Computed values

Ir₂Ni₄In₂C in P4/mmm, No. 123, neutral C monovacancy, 36-atom supercell by PBEsol (remark: doubtful: the average over energy may be far from the value at the Fermi level itself, and can even change the other way) → electronic density of states near the Fermi level (within about 0.4 eV) 0.798 states/eV per atom
K₂NbSnO₆ in Fm3̄m, No. 225, Pb substituting for Sn, 1 out of 4 by HISS → electronic density of states near the Fermi level (within about 0.4 eV) 0.426 states/eV per atom
MgHf₂C in P6₃/mmc, No. 194 by HSE06 → electronic density of states near the Fermi level (within about 0.4 eV) 0.470 states/eV per atom
V2Ru in P-3m1 by r2SCAN (remark: doubtful: the average over energy may be far from the value at the Fermi level itself, and can even change the other way) → electronic density of states near the Fermi level (within about 0.4 eV) 0.647 states/eV per atom
Sb10Se3 in R-3m, neutral Se vacancy (3-fold site), 52-atom cell by r2SCAN+D3(BJ)-ATM → electronic density of states near the Fermi level (within about 0.4 eV) 0.216 states/eV per atom
NiPtBi₂O₈ in P2/m, No. 10 by HSE06 → electronic density of states near the Fermi level (within about 0.4 eV) 0.015 states/eV per atom, maximum atom-resolved spin moment 1.711 Bohr magnetons
MnAlSi in P4/nmm, No. 129 by PBEsol → electronic density of states near the Fermi level (within about 0.4 eV) 0.540 states/eV per atom, spin polarization near E_F -42.04 %, maximum atom-resolved spin moment 1.573 Bohr magnetons
Zr₁₀ZnCdPb₆ in P3̄1m, No. 162 by PBEsol → electronic density of states near the Fermi level (within about 0.4 eV) 0.726 states/eV per atom, excess enthalpy over a mechanical mixture of P63/mcm Zr₅CdPb₃ and P63/mcm Zr₅ZnPb₃ 3.282 meV/atom
Ba₂CaPt₇B₂ in C2/m, No. 12, neutral Pt antisite on the Ba site, 36-atom supercell by PBEsol → electronic density of states near the Fermi level (within about 0.4 eV) 0.327 states/eV per atom
Nb3Mn5Co3Al in P3m1, neutral Mn vacancy (next to 3 Co, 3 Mn and 6 Nb), 36-atom cell by r2SCAN (remark: doubtful) → electronic density of states near the Fermi level (within about 0.4 eV) 0.924 states/eV per atom, spin polarization near E_F -6.98 %, total spin moment m_s of the cell 19.34 Bohr magnetons, maximum atom-resolved spin moment 2.799 Bohr magnetons
BaCuN in P4₂/mmc, No. 131, Cs substituting for Ba, 1 out of 8 by PBEsol → electronic density of states near the Fermi level (within about 0.4 eV) 0.372 states/eV per atom
Rh5Sn7 in I4mm by LDA → electronic density of states near the Fermi level (within about 0.4 eV) 0.442 states/eV per atom
Nb3WO6 in P1, neutral H interstitial, 30-atom cell by HSE06 (remark: doubtful: the cells may differ in a second way, such as a distortion that only some of them made, so their differences needn't come from the stated change) → electronic density of states near the Fermi level (within about 0.4 eV) 0.183 states/eV per atom
Ba2Cu4SnGe3 in C222, Bi substituting for Ge (4-fold site), 1 in 9 by r2SCAN+SOC → electronic density of states near the Fermi level (within about 0.4 eV) 0.484 states/eV per atom
VPt₆Pd in P4/mmm, No. 123 by r2SCAN → electronic density of states near the Fermi level (within about 0.4 eV) 0.994 states/eV per atom
NiAgAl₃ in P3m1, No. 156, neutral Ag antisite on the Ni site, 45-atom supercell by HSE06 → electronic density of states near the Fermi level (within about 0.4 eV) 0.184 states/eV per atom
Sc2SnAs in R-3m, Ti substituting for Sc, 1 in 14 by BEEF-vdW → electronic density of states near the Fermi level (within about 0.4 eV) 0.440 states/eV per atom
La₆SiP₂Se₃ in C2/m, No. 12, neutral P monovacancy, 36-atom supercell by r2SCAN → electronic density of states near the Fermi level (within about 0.4 eV) 0.399 states/eV per atom
ScAu4 in C2/m by PBEsol (remark: doubtful: the average over energy may be far from the value at the Fermi level itself, and can even change the other way) → electronic density of states near the Fermi level (within about 0.4 eV) 0.269 states/eV per atom
Ca₂La₂Ru in P4/mmm, No. 123 by r2SCAN → electronic density of states near the Fermi level (within about 0.4 eV) 0.907 states/eV per atom
ThOsSi₃ in I4mm, No. 107 by r2SCAN+SOC → electronic density of states near the Fermi level (within about 0.4 eV) 0.328 states/eV per atom
PdAl₆Ge₂ in P31m, No. 157 by HSE06 → electronic density of states near the Fermi level (within about 0.4 eV) 0.274 states/eV per atom
TaNiSi in Pnma, No. 62 by r2SCAN+SOC → electronic density of states near the Fermi level (within about 0.4 eV) 0.548 states/eV per atom
Au₃InSbBi in P2₁/m, No. 11, neutral Sb monovacancy, 24-atom supercell by r2SCAN → electronic density of states near the Fermi level (within about 0.4 eV) 0.406 states/eV per atom
ZrRuAl in P31m by optB88-vdW → electronic density of states near the Fermi level (within about 0.4 eV) 0.691 states/eV per atom
La2O in P4/mmm, neutral La vacancy (14-fold site), 24-atom cell by r2SCAN+rVV10 → electronic density of states near the Fermi level (within about 0.4 eV) 0.863 states/eV per atom
CaCu2Zn3 in P6/mmm, Y substituting for Ca, 1 in 6 by r2SCAN → electronic density of states near the Fermi level (within about 0.4 eV) 0.431 states/eV per atom
L21 Ni₂CuSb by HSE12s → electronic density of states near the Fermi level (within about 0.4 eV) 0.316 states/eV per atom
Ta₂Al in I4₁/amd, No. 141, Ti substituting for Ta (next to 6 Al and 6 Ta), 1 out of 16 by r2SCAN+SOC → electronic density of states near the Fermi level (within about 0.4 eV) 0.508 states/eV per atom
Sc₄As₂SeS in P2/m, No. 10, Br substituting for S, 1 out of 4 by r2SCAN → electronic density of states near the Fermi level (within about 0.4 eV) 0.430 states/eV per atom
Sc₈SiAs₃Te₄ in R3̄m, No. 166, neutral As antisite on the Sc site (next to 3 As and 3 Te), 32-atom supercell by PBEsol → electronic density of states near the Fermi level (within about 0.4 eV) 0.374 states/eV per atom
MgCu₄Zn₃ in P4/mmm, No. 123, neutral Zn monovacancy (site 3 of 3), 32-atom supercell by vdW-DF-cx → electronic density of states near the Fermi level (within about 0.4 eV) 0.262 states/eV per atom